Calculated properties

Ge5AsTe4 (space group I4/mmm), (101) facet, a half layer of Ge termination above Te, Ge, Te, Ge and Te by r2SCAN+rVV10 => E_vac − EF 4.57 eV
pyrite-type SiAs2 (space group Pa-3), (100) surface, ending in As over Si by r2SCAN => E_vac − EF 4.82 eV